First-principles data

At the r2SCAN molecular dynamics level, the recoil ejection of F from the surface of amorphous HfO$_2$ with 6.7 OH per nm², then with OH replaced by F at 3.3 per nm² (kick along the outward normal to the F atom, which has 2 F-Hf bonds to the surface and lies 1.93 Å below the highest atom, 1.19 nm² cell at 0 K, one trajectory after a recoil of 9.932 eV) (remark: the fragment may still share charge with the slab where its flight was stopped; a learned potential made the glass) shows a magnetization integrated over the atomic spheres of the F at 48.13 fs of 0.28 Bohr magnetons, a magnetization integrated over the atomic spheres of the F at 58.63 fs of 0.33 Bohr magnetons and a magnetization integrated over the atomic spheres of the F at 69.13 fs of 0.36 Bohr magnetons.